- intermetallic Rh₃Ru in Pm3̄m: DFT (PBEsol) formation energy from the elements 0.04 eV per atom